According to RPBE//rev-vdW-DF2, the reaction HCOOH* → HCO* + OH* on Rh(211) precovered with 9.4 CO per nm² (1.07 nm² cell) has a reverse activation barrier from the separately adsorbed products of 1.45 eV, an energy of the transition state relative to the gas-phase reactant of 2.87 eV and an energy of the transition state less that on the clean surface, both relative to the gas of 2.35 eV. According to PBEsol on r2SCAN geometries, the Ta_Ti defect in hexagonal Ti2AlN [P6_3/mmc, no. 194] (remark: not checked against measurements) has a solution energy (against bulk Ta and bulk Ti) of 0.90 eV. According to vdW-DF2, BF3 adsorbate on the clean (0001) surface of titanium (molecularly adsorbed at 0.84 per nm²) (remark: at best metastable, as a reacted form is lower in r2SCAN+rVV10) has a shortest bond from adsorbate B to surface Ti of 2.46 Å. At the optB88-vdW//rev-vdW-DF2 level, AlHI* → AlI* + H*, Al/Cu-terminated θ-CuAl2(101) (remark: this method puts whole depositions too far uphill) shows a reaction energy (each species adsorbed separately) of -0.12 eV. According to rev-vdW-DF2//r2SCAN+rVV10, the reaction H2O → OH* + H* (dissociative adsorption) on bare InAs(110) facet (1.57 nm² surface cell) (remark: not checked against measurements) has an adsorption energy before reaction (negative if bound) of -0.72 eV, a reaction energy (from the separated reactants to the product) of 0.30 eV and a reaction energy (from the separated reactants to the product, at the best site found) of -0.01 eV. According to PBEsol ΔSCF on r2SCAN+rVV10 geometries, a C atom (bonded to H and 2 C; one of 3 alike) of intact adsorbed pyridine on AlN(0001) with 0.75 F per top-layer Al atom (at a coverage of 1.00/nm²) (remark: not checked against measurements; the slab has an unscreened polarization field; a bond of the surface opens) has a core-level C 1s binding-energy shift (relative to C bonded to H and 2 C in gaseous pyridine, a mean over 3 such atoms) of -0.06 eV. According to r2SCAN on r2SCAN+rVV10 geometries, a surface Ta atom (bonded to 10 Ta, and to W and 2 Cl of the adsorbate; level with the adsorbate-free surface's top heavy atom; one of 4 alike) beside the adsorbed product of the step WCl5 → WCl4* + Cl* on bare Ta(110) (coverage 0.81 per nm²) (remark: the product may have lower forms) has a Bader charge of Ta (ground state) of 0.30 e, a Bader charge of Ta (with the core hole, counting its charge) of -0.42 e and a range of the initial-state Ta 4f7/2 shifts over the like atoms (highest less lowest) of 0.44 eV. At the r2SCAN ΔSCF on r2SCAN+rVV10 geometries level, a Zr atom (in Cl3Zr; bonded to 3 Cl, and to 3 O of the surface) of the adsorbed product of the step O-H* + ZrCl4 → O-ZrCl3* + HCl on hydroxylated β-Ga2O3(010) (5.8 terminal OH/nm², 5.8 bridging OH/nm²) (at a coverage of 0.73/nm²) (remark: its lab check passed, but had no case like this; its calibration, in a metal, may not carry over; the product may have lower forms; less sure for a transition metal in a compound) shows a core-level Zr 3d5/2 binding energy (from the vacuum level of the adsorbate-free surface, calibrated to one measured line) of 187.46 eV. According to r2SCAN, an O atom (bonded to 3 In and 1 Ga; 3.41 Å from the defect) at an O vacancy with one H 3.4 Å away (charge -1; as H on metal; the missing O was bonded to 3 In and 1 Zn; the metals nearest to the vacant site are Ga at 1.6 Å, In at 1.7 Å, In at 2.4 Å, Zn at 3.0 Å and In at 3.6 Å) in In-Ga-Zn oxide (amorphous, 2:1:1 metal atomic ratio) (remark: not checked against measurements; a learned potential made the glass; metals trap two of the electrons, and in HSE06 such forms are almost never as stable as charge +1; without the cell's charged background, about 0.2 eV higher per unit of positive charge; with the core hole its sign may differ) has an initial-state O 1s binding-energy shift (relative to its element's mean in the defect-free film) of -0.14 eV and an initial-state O 1s binding-energy shift (relative to the same atom without the defect) of 0.07 eV. According to DD-r2SCAN, the Mn_B defect in c-BAs (total spin moment of 4 μB in the 0 charge state and 5 μB in the -1 charge state) (remark: such values missed their lab check) has a vertical emission energy if radiative (electron capture at charge 0) of 1.23 eV, a vertical photoionization energy (electron release from charge -1) of 1.42 eV, a vertical emission energy if radiative (hole capture at charge -1) of 0.47 eV and a vertical photoionization energy (hole release from charge 0) of 0.65 eV. At the r2SCAN level, a free-standing (010) nanofilm (thickness 1.21 nm) of orthorhombic PdSi [Pnma, no. 62] (thickness of 7 atomic planes) shows a density of states at the Fermi level of 0.345 states/(eV atom). According to r2SCAN+rVV10, layered hexagonal (held flat) GaN with Gd on 33.3% of the cation sites (clamped to the wurtzite phase's (0001) plane at -3% biaxial strain, one quasi-random Ga32Gd16N48 cell) (remark: not checked against measurements) has a lattice constant a of 3.302 Å and a lattice constant c of 5.981 Å.